According to hybrid DFT (HSE06), N3 Ta1 Zn2 [Cmc2₁, No. 36] (temperature: 300) has a c-axis κl at room temperature obtained by solving the BTE at the HSE06 level of 24.01 W m⁻¹ K⁻¹.